Calculated properties

| Crystal | Symmetry | Functional | Result |
|---|---|---|---|
| orthorhombic Li₄CuNBr₂ | Immm | r2SCAN meta-GGA | electrons per atom (filled shells, Cu 3d) 9.6; band centre from the valence band top (filled shells, Cu 3d) -2.54 eV; electrons per atom (filled shells, N 2p) 4.9; band centre from the valence band top (filled shells, N 2p) -3.15 eV; electrons per atom (filled shells, Br 4p) 5.7; band centre from the valence band top (filled shells, Br 4p) -4.98 eV |
| BaB4Se7 | Pmn21 | r2SCAN meta-GGA | mean electron mass 0.66 electron masses |